When glassy Ga₇Sb₁₇Se₇₆ is calculated with DFT-r2SCAN, the static dielectric constant is 15.421.

We ran DFT-r2SCAN on glassy As₂₂Te₇₈ and found that its static dielectric constant is 25.836.

We ran DFT-r2SCAN on amorphous Zr63Bi26Nb6Ta5 oxide (remark: a learned potential made the glass) and found that its static dielectric constant is 27.385.

We ran DFT-r2SCAN on glassy Ge₇Te₃₁Se₆₂ and found that its static dielectric constant is 13.545.

When glassy As₇Sb₇Te₈₆ is calculated with DFT-r2SCAN, the static dielectric constant is 34.740.

We ran DFT-r2SCAN on amorphous Sb24Se76 and found that its static dielectric constant is 14.204.

We ran DFT-r2SCAN on amorphous Sb13Te87 and found that its static dielectric constant is 39.142.

We ran DFT-r2SCAN on glassy (Bi₂O₃)₀.₄₄₈(Al₂O₃)₀.₂₇₆(ZrO₂)₀.₂₇₆ (remark: a learned potential made the glass) and found that its static dielectric constant is 21.672.

We ran DFT-r2SCAN on glassy (Ga₂O₃)₀.₃₀₂(Bi₂O₃)₀.₂₈₆(TeO₂)₀.₄₁₃ (remark: a learned potential made the glass) and found that its static dielectric constant is 21.703.

When glassy Sb₁₅Se₅₁S₃₄ is calculated with DFT-r2SCAN, the static dielectric constant is 9.120.

We ran DFT-r2SCAN on amorphous Bi35Al19Te46 oxide (remark: a learned potential made the glass) and found that its static dielectric constant is 20.320.

We ran DFT-r2SCAN on glassy Ge₅Sb₁₇Te₂₃Se₅₅ and found that its static dielectric constant is 20.193.

We ran DFT-r2SCAN on glassy Ga₂₉Se₇₁ and found that its static dielectric constant is 11.696.